Simulation summary

At the DFT-PBEsol level, O$_{4}$SbY (#141) shows a formation energy per atom of -2.3 eV per atom.

According to DFT (LDA), a 2D slab of GeSb$_{2}$Te$_{4}$ (uniaxial strain of +1% parallel to the shortest primitive vector) (remark: doubtful) has an ionization energy of 5.3 eV.